First-principles data

Calculations on L10 PtCd with GGA-PBEsol yield a bulk resistivity at room temperature of 4 μΩ-cm.
Calculations on CaRhIn₅ in P4/mmm, no. 123 with GGA-PBEsol yield a bulk resistivity at room temperature of 15 μΩ-cm.
Calculations on YNi₂Ge₂ in I4/mmm, no. 139 with GGA-PBEsol yield a bulk resistivity at room temperature of 22 μΩ-cm.
Calculations on LaRhN in P4/mmm, no. 123 with GGA-PBEsol yield a bulk resistivity at room temperature of 10 μΩ-cm.
Calculations on Nb₃Re in Fm3̄m, no. 225 with GGA-PBEsol yield a bulk resistivity at room temperature of 6 μΩ-cm.
With GGA-PBEsol, we obtain for LaScCd₂In₂ in P3m1, no. 156 a bulk resistivity at room temperature of 34 μΩ-cm.
With GGA-PBEsol, we obtain for CaPtSi in I4₁md, no. 109 a bulk resistivity at room temperature of 62 μΩ-cm.
With GGA-PBEsol, we obtain for ReTc in Pmma, no. 51 a bulk resistivity at room temperature of 15 μΩ-cm.